DFT results

crystal & symmetry & case & functional & remark & result \\
\hline
AgCuInGaSe4 & I-4 & +1% biaxial strain in the (100) plane & hybrid DFT (HSE06) & - & unit-cell parameter c 11.51 Å; theoretical density 5.546 g/cm3; nearest-neighbor distance averaged over all atoms 2.486 Å; shortest In nearest-neighbour distance 2.613 Å; maximum first-shell In–neighbour separation r_max 2.615 Å; (100) out-of-plane strain -1.331 % \\
Ni8IrCoNb2 & P-4m2 & under uniaxial strain of +1.6% in the [100] direction & DFT-PBEsol & - & unit-cell parameter c 6.514 Å; theoretical density 10.65 g/cm3; nearest-neighbor distance averaged over all atoms 2.432 Å; shortest Nb nearest-neighbour distance 2.701 Å; maximum first-shell Nb–neighbour separation r_max 2.873 Å; ⟨ε_⊥⟩ -0.445 % \\
SnPbTe2 & P4/mmm & (001) in-plane biaxial strain of -2.25% & DFT (r2SCAN) & - & unit-cell parameter c 6.478 Å; theoretical density 7.485 g/cm3; nearest-neighbor distance averaged over all atoms 3.154 Å; shortest Pb nearest-neighbour distance 3.154 Å; maximum first-shell Pb–neighbour separation r_max 3.239 Å; (001) out-of-plane strain 0.128 % \\
GaAl & R-3m & - & DFT (r2SCAN) & doubtful & unit-cell parameter c 13.36 Å \\